Task: estimate the detailed balance with unit sticking on rev-vdW-DF2 result for Al(C2H5)2Cp adsorbed on Al/Cu-terminated η2-CuAl(001) (axes b < c < a) (remark: this method missed its lab check on binding energies; an adsorbate's ring lies on the surface, and has nearly left its metal).
Answer: log10(k_des/s⁻¹) at 200 °C 3.0, log10(k_des/s⁻¹) at 300 °C 6.0 and log10(k_des/s⁻¹) at 400 °C 8.1

Task: estimate the detailed balance with unit sticking on optB88-vdW//rev-vdW-DF2 result for AlH2(Me-amd) adsorbed on Al-terminated Ni2Al3(10-11) (Me-amd: N,N'-dimethylacetamidinate) (remark: the same calculation in rev-vdW-DF2 missed its lab check on binding energies).
Answer: log10(k_des/s⁻¹) at 200 °C -10.4, log10(k_des/s⁻¹) at 300 °C -4.9 and log10(k_des/s⁻¹) at 400 °C -1.0